First-principles data

r²SCAN gives the (123) surface of Cr9CoB6 in I4/m an adsorption energy of F by r2SCAN of -1.844 eV.